Calculated properties

We ran r2SCAN meta-GGA on BaScCu8 [#191] and found that its energy of formation is -0.01 eV per atom.